HSE06, as a correction to r²SCAN+rVV10 predicts that pyrochlore cadmium pyroantimonate(211) surface (against: water) has an ionisation energy by HSE06 of 7.73 eV and an electron affinity by HSE06 of 5.41 eV.

HSE06, with the vacuum from r²SCAN+rVV10 predicts that the (01-12) surface of AlSbO4 (space group R32) has an ionisation energy by HSE06 of 9.70 eV and an electron affinity by HSE06 of 5.99 eV.

HSE06, with the vacuum from r²SCAN+rVV10 gives vacancy-ordered double perovskite cesium hexabromozirconate(111) surface (space group No. 225) (against: CdTe) an ionisation energy by HSE06 of 6.95 eV and an electron affinity by HSE06 of 3.11 eV.

HSE06, with the vacuum from r²SCAN+rVV10 gives monoclinic silicon monoarsenide(201̄) surface an ionisation energy by HSE06 of 4.94 eV and an electron affinity by HSE06 at the most stable face of 3.78 eV.